DFT results

RPBE predicts that gold vacancy (v$_{Au}$) diffusion in face-centered cubic Au (path: a nearest-neighbour hop) (remark: the same calculation in PBEsol missed its lab check) has a pressure derivative of the migration barrier, dE_m/dP of 3.2 Å^3, a lowest slope of migration energy vs. tensile biaxial strain in the (111) plane among hop orientations of -19 meV/%, a strain derivative of the migration barrier for biaxial strain in the (111) plane (tensile positive), maximum over orientations of -9 meV/%, a (∂E$_{m}$/∂ε)_min over orientations, uniaxial stress along [100], tension positive of -39 meV/% and a largest (most positive) strain coefficient of the migration energy among orientations, under uniaxial tension along [100] of 17 meV/%.
r2SCAN+rVV10 on rev-vdW-DF2 geometries predicts that an ordered monolayer of the alkyne C14H26 (R-C≡CH → RCC* + ½ H2, R = dodecyl) on bare Co(0001) (4.76 molecules per nm², 1 per cell) (remark: this kind of calculation missed its lab check; such changes were mostly too negative) has a work function shift ΔΦ on coating of -1.48 eV.
r²SCAN predicts that an In atom (with a share of the trapped electrons; neighbours O at 2.12, 2.23, 2.25, 2.29 and 2.40 Å; nearest metal Ga at 2.90 Å; 2.04 Å from the defect) at an O vacancy (charge 0; the missing O was bonded to 2 In, 1 Ga and 1 Zn; nearest metals Ga at 1.4 Å, In at 2.0 Å, Zn at 2.5 Å, In at 2.7 Å and Zn at 3.2 Å) in InGaZnO$_{4}$ with an amorphous structure (remark: not checked against measurements; a learned potential made the glass; with the core hole its sign may differ) has an initial-state contribution to the In 1s binding energy shift from the average over In atoms in the defect-free film of 0.06 eV and a change in the atom's initial-state In 1s binding energy on introducing the defect of 0.21 eV.
r2SCAN with HSE06 band edges gives interstitial tantalum (Ta$_{i}$) in beta-Ga$_{2}$O$_{3}$ in C2/m (with the pure elements as reservoirs) (remark: a lower state may be missing; an unsure finite-size correction; not checked against measurements) a ΔH$_{f}$ (E$_{F}$ = E$_{VBM}$ + E$_{g}$/2) of -1.61 eV and a stable charge state q at midgap E$_{F}$ of 5 e.
DD-RSH-CAM gives substitutional tin on the silicon site (Sn$_{Si}$) in zinc blende GeSi in F$\bar{4}$3m an only stable charge state of 0.00 e.
rev-vdW-DF2 with spin-orbit coupling predicts that a 5-layer stack of MoS2 in AbA CaC AbA CaC AcA stacking (sites lettered from the bottom, anions in capitals) (remark: not checked against measurements) has a ⟨φ⟩_2 − ⟨φ⟩_1 (layer averages of the electrostatic potential at the atoms, numbered from the lowest layer) of 70.1 mV, a ⟨φ⟩_3 − ⟨φ⟩_2 (layer averages of the electrostatic potential at the atoms, numbered from the lowest layer) of -60.1 mV, a ⟨φ⟩_4 − ⟨φ⟩_3 (layer averages of the electrostatic potential at the atoms, numbered from the lowest layer) of 59.8 mV and a ⟨φ⟩_5 − ⟨φ⟩_4 (layer averages of the electrostatic potential at the atoms, numbered from the lowest layer) of -9.0 mV.
scalar-relativistic MP2 gives a two-atom system of uncharged Ge and Mo in free space (lowest electronic state found, relative to the separate atoms) (remark: not checked against measurements) a pair potential V(r) at r = 1 Å of 149.3 eV, a pair potential V(r) at r = 1.1 Å of 96.07 eV, a pair potential V(r) at r = 1.2 Å of 62.14 eV, a pair potential V(r) at r = 1.3 Å of 39.87 eV, a pair potential V(r) at r = 1.4 Å of 24.98 eV and a pair potential V(r) at r = 1.5 Å of 15.13 eV.
rev-vdW-DF2 on r2SCAN+rVV10 geometries gives the reaction Si-N + HBr → Si-Br + H-N of one molecule with one Si-N bond in a-SiCN:H (39 at.% H, Si$_{36}$N$_{22}$C$_{28}$H$_{54}$) (at one 1.77 Å bond picked as typical, with the attacked Si bonded to 3 N and 1 C, and the leaving N to 3 Si at angles of 118° and 122° to the bond) (remark: barely checked against measurements; the glass is a bond-switching model; probably about 0.2 eV too low, to judge by coupled cluster on molecules; the highest of 2 saddles) a ΔE‡ (relative to the separated gas molecule and glass) of 0.10 eV.
optB88-vdW//rev-vdW-DF2 predicts that the reaction CHCCH* → CHC* + CH* on Al-terminated RuAl(100) (remark: not checked against measurements) has a reaction energy relative to isolated adsorbed species, without coadsorbate interactions of 1.10 eV.
PBEsol on r2SCAN geometries gives substitutional molybdenum on an zirconium site in a-Ru$_{50}$Zr$_{50}$ (mean over sites) (remark: the same calculation in r2SCAN missed its lab check; a learned potential made the glass; only 1 site gave a value; sites were chosen for an easy hop of the host's atom) a relative activation energy for vacancy hopping vs Zr (barrier difference less binding) of 0.45 eV.
HSE06 predicts that substitutional calcium on the aluminum site (Ca$_{Al}$) in wurtzite AlN in P6$_{3}$mc (net spin 2 μB at charge +1 and 1 μB at charge 0) (remark: the carrier changes its orbital on the way; such barriers missed their lab check, and real ones can be far lower) has a hole capture barrier from Marcus theory (initial charge state 0) of 0.02 eV.
PBEsol + SOC + Boltzmann transport predicts that bcc W(100) with an ordered adlayer of one H atom per primitive surface cell (primitive surface cell) (remark: the same calculation in r2SCAN missed its lab check; the bare face reconstructs in a wider cell; the layer's order was imposed; the layer has no moiré or disorder to scatter from) has a diffuse scattering fraction 1 - p (0 for specular scattering) of 0.731 and a (ρ$_{film}$ − ρ$_{0}$)·t/2 for a thick film with two identical surfaces of 14.77 μΩ cm nm.
PBEsol (partly with r2SCAN force constants) + T-matrix gives substitutional arsenic on the aluminum site (As$_{Al}$) in alpha-Al$_{2}$O$_{3}$ in R$\bar{3}$c (neutral) (remark: not checked against measurements) a phonon-scattering resonance frequency f$_{res}$ of 4.8 THz.
ωB97M-V//r2SCAN+rVV10 predicts that the reaction Sn* + 4 F* + HNMe2(g) → Sn vacancy + SnF3(NMe2)(g) + HF(g) at a top Sn atom (originally bonded to 6 F) on SnF$_{4}$(001) slab (1.65 nm² cell) (remark: r2SCAN+rVV10 missed its lab check on which materials etch) has a net reaction energy per atom removed of 4.58 eV.
HSE06-D3(BJ)//r2SCAN+rVV10 with a ωB97M-V cluster correction predicts that the reaction SiHCl3(g) → SiCl3* + H* (dissociative adsorption) at two bonded surface atoms (bare Si and bare Si) on otherwise H-passivated Si(110) surface (1.25 nm² cell) (remark: not checked against measurements) has an E$_{ads}$ before reaction (negative = bound) of -0.48 eV and a reaction energy ΔE, separated reactants → product of -2.34 eV.
PBE0-D3(BJ) gives the gas-phase reaction Ti(NMe2)3(SH) → Ti(NMe2)3 + SH a Ti-S bond length to the leaving ligand in the reactant of 2.363 angstrom, a summed Wiberg-Mayer bond order to the departing ligand of 0.81, a relaxed force constant of the dissociating bond of 156 N/m, a q$_{Bader}$(leaving ligand) in the reactant of -0.63 e and an electronic dissociation energy with fragments kept at their geometries in the reactant of 390 kJ mol⁻¹.
harmonic transition-state theory on RPBE//rev-vdW-DF2 predicts that the reaction Ti(N(CH3)2)3(Cp)* + H* → Ti(N(CH3)2)2(Cp)* + HN(CH3)2* on Al-terminated γ-TiAl(110) (remark: only an estimate, as no saddle converged) has a 200 °C forward rate constant per site at unit coverages, log10(k/s⁻¹) of -6.8, a 300 °C forward rate constant per site at unit coverages, log10(k/s⁻¹) of -3.5, a 400 °C forward rate constant per site at unit coverages, log10(k/s⁻¹) of -1.2 and a log10 of the reverse rate constant in s⁻¹ at 300 °C, per site at unit coverages of -9.8.
transition-state theory on ωB97M-V//r2SCAN+rVV10 predicts that tricarbonyl(1,3-cyclohexadiene)ruthenium adsorbed on β-Si$_{3}$N$_{4}$(0001) surface with OH and NH densities of 6.0 and 6.0 nm⁻², respectively (1.50 nm² cell, gas at 10 Pa) (remark: not checked against measurements; the slab has a lower form) has a log10 of the equilibrium fractional coverage by the intact molecule at 250 °C, ignoring reactions of -8.0.
rev-vdW-DF2 on r2SCAN+rVV10 geometries gives one Cl2 molecule in fluorosilicate glass (SiOF) with 7% F (modelled as Si36F8O68) (remark: not checked against measurements; the glass is a bond-switching model) a median of E$_{TS}$ − E$_{gas}$ for permeation over 5 cells (TS: highest point of the easiest path through the glass, gas: free-gas reference state) of 1.06 eV and a median diffusion barrier over 5 cells (highest point on the lowest-barrier path through the glass, relative to the lowest-energy site) of 1.48 eV.
LAK predicts that B20 PdAl (remark: not checked against measurements) has a S$_{F}$, summed over both spins of 16.9 Å⁻², an average carrier speed at the Fermi level of 6.82 ×10⁵ m/s and a N(E$_{F}$) of 0.246 states/(eV atom).
ωB97M-V//PBE0-D3(BJ) gives the gas-phase reaction B(NEt2)3 + H2O → B(NEt2)2(OH) + HNEt2 (remark: not checked against measurements; the barrier from the reactants' complex may be much higher) an enthalpy of activation, ΔH‡, at T = 298 K for a single step, with separated reactants as the zero of enthalpy of 99.6 kJ mol⁻¹, a one-step Gibbs free energy barrier at 298 K and 1 bar relative to the separated reactants of 144 kJ mol⁻¹, a one-step Gibbs free energy barrier at 500 K and 1 bar relative to the separated reactants of 174 kJ mol⁻¹ and a one-step Gibbs free energy barrier at 700 K and 1 bar relative to the separated reactants of 202 kJ mol⁻¹.
r²SCAN gives a Σ5 (001) twist bicrystal of bcc Mo with Mg at the interface (1.01 solute atoms per nm²) (remark: this method missed its lab check) a ΔE$_{seg}$ of the lowest-energy segregation site vs. the most stable bulk Mo site (negative = favourable) of -0.34 eV.
r2SCAN-D4//ωB97X-D3(BJ) gives the gas-phase abstraction Ru(EtCp)(dmpd) + OH → Ru(cyclo[C(CH2CH2)CHCHCHCH])(dmpd) + H2O (dmpd: 2,4-dimethylpentadienyl) (remark: the same calculation in ωB97M-V missed its lab check on activation energies; the saddle lies below the separated products) a ΔH‡(298 K) relative to separated reactants on the doublet surface of -44.8 kJ mol⁻¹.
PBE0-D3(BJ)/SMD//B3LYP-D4 gives the aqueous cleavage of the Si-O bond of Si(OSi(OH)3)2(OH)-OSi(OH)3 (a cluster model of SiO2) by HF with H3O⁺ (3 further explicit waters, etchant at 1 mol/L, its parts already together, associative path) (remark: this method missed its lab check) a Δ‡G at 25 °C (greatest increase from the reactants or any preceding local minimum) of 66.5 kJ mol⁻¹ and a base-10 logarithm of the per-bond Eyring rate in s⁻¹ at 25 °C and a pre-associated etchant concentration of 1 mol L⁻¹ of 1.1.
HSE06+rVV10 on r2SCAN+rVV10 geometries gives Au adatom on freestanding pristine h-BN monolayer, biaxially stretched by 6% (where it lands, in a periodic sheet of 72 atoms) a HOMO energy relative to the vacuum level on the atom's side of -5.25 eV and an energy of the lowest unoccupied state referenced to the atom-side vacuum level of -3.35 eV.
DD-r2SCAN predicts that Os on Si's site in α-quartz SiO2 in P3221 (net spin 2 μB at charge 0 and 3 μB at charge -1, in a metastable form at charge 0) has an acceptor ionization energy (−1/0) of 5.99 eV and an acceptor level (−1/0) below E$_{c}$ of 4.59 eV.
HSE06-D3(BJ)//r2SCAN+rVV10 predicts that the reaction Ga (adatom) + Ge (top layer) → Ga (top layer) + Ge (adatom) (incorporation of an adatom) on 2×1-reconstructed clean Ge(001) (2.56 nm² cell) (remark: not checked against measurements) has an incorporation energy (negative if favorable) of 0.07 eV.
PBE0-D3(BJ)//ωB97X-D3(BJ) predicts that the gas-phase dissociative ionization e⁻ + GeMe3(OSiMe3) → GeMe3 + OSiMe3⁺ (rearranged) + 2 e⁻ (remark: not checked against measurements) has a thermochemical threshold at 0 K of 10.64 eV.
optB88-vdW on rev-vdW-DF2 geometries gives an ordered monolayer of the amine C4H11N (R-NH2 → RNH2*, R = butyl) on clean Ru(0001) single-crystal surface (5.29 molecules per nm², 1 per cell) (remark: not checked against measurements; noisy by about 0.05 eV) a work function of the unfunctionalized surface of 5.32 eV.
ωB97X-D3(BJ) gives gaseous SiF3(NHMe)⁻ (doublet, anion of: trifluoro(methylamino)silane) (remark: the ion is at best metastable) a highest F Hirshfeld spin population of 0.10 and a Hirshfeld spin population on the methylamido ligand of 0.05.
transition-state theory with Eckart tunneling on PBE0-D3(BJ)//ωB97X-D3(BJ) predicts that the gas-phase reaction Si(OCH3)3(CH2CH2CH3) + cyclo[OSiH2OSiH2] → Si(OCH3)2(CH2CH2CH3)(OSiH2OSiH2OCH3) (second reactant: a molecular model of a siloxane ring of two Si; surface modeled: silica) (remark: not checked against measurements; overstated, as the saddle lies below the reactants) has a log₁₀[k$_{∞}$(100 °C)/(cm³ molec⁻¹ s⁻¹)] of -16.2, a log₁₀[k$_{∞}$(200 °C)/(cm³ molec⁻¹ s⁻¹)] of -16.2, a log₁₀[k$_{∞}$(300 °C)/(cm³ molec⁻¹ s⁻¹)] of -16.2 and a log₁₀[k$_{∞}$(400 °C)/(cm³ molec⁻¹ s⁻¹)] of -16.1.
r2SCAN+rVV10 gives initially bare amorphous HfO2, after adsorbing 10.0 HCl per nm² (1.20 nm² cell) (remark: a rebuilt layer, which a real surface needn't reach; from a provisional projection; one patch of a glass that a learned potential made) a bond-averaged H-O ICOHP for added H atoms with O coordination number 1 of -8.96 eV and a mean hydrogen–oxygen bond order (ICOBI) for added hydrogen bound to 1 O of 0.73.